DFT results

With PBEsol on HSE06 geometries, we obtain for the point defect Sr$_{Hf}$ in baddeleyite-type HfO$_2$ (charge -1, spin 1/2, about C1 symmetry, nucleus: Hf with 7 O at 2.04 to 2.23 Å, 6.77 Å from the atom with the most spin) (remark: this charge is never the stable one) a Voronoi spin population of the atom of 0.000 electrons.
With r²SCAN on HSE06 geometries, we obtain for B on C's site next to S on C's site in 4H-SiC [P63mc] (4H polytype, charge 0, spin 1/2, on the hexagonal site of C and the quasi-cubic site of C, about C1 symmetry, nucleus: Si with 4 C at 1.88 to 1.89 Å, 2.72 Å from the atom with the most spin) (remark: probably depends on the cell's size) a Voronoi spin population of the atom of 0.056 electrons.